Simulation summary

Formula & System & Functional & Remark & Result \\
\hline
bare (100)-oriented Si surface reconstructed into a p(2×2) pattern of tilted dimers & SiH3Cl adsorbed, slab cell with a surface area of 1.18 nm² & transition-state theory on HSE06-D3(BJ)//r2SCAN+rVV10 & not checked against measurements & Arrhenius activation energy of molecular desorption (250 °C) 0.51 eV; log10 of the rate constant of molecular desorption in s⁻¹ (150 °C) 9.1; log10 of the rate constant of molecular desorption in s⁻¹ (250 °C) 10.3; log10 of the rate constant of molecular desorption in s⁻¹ (350 °C) 11.1; log10 of the rate constant of molecular desorption in s⁻¹ (450 °C) 11.7 \\
clean TiN(100) & MoF6 adsorbed on a full inhibitor layer of butanethiol (bound by BuSH → C4H9S* + ½ H2; 5.6 per nm²), less one molecule per cell,, slab cell with a surface area of 1.78 nm² & transition-state theory on optB88-vdW//r2SCAN+rVV10 & not checked against measurements; it binds more strongly between the inhibitors; the adsorbed precursor is ionized, so this holds only at about one per cell; the reference layer relaxed to a lower form; with estimated vibrations & Arrhenius activation energy of molecular desorption (400 °C) 0.98 eV; log10 of the rate constant of molecular desorption in s⁻¹ (250 °C) 5.9; log10 of the rate constant of molecular desorption in s⁻¹ (400 °C) 8.0; log10 of the rate constant of molecular desorption in s⁻¹ (550 °C) 9.3 \\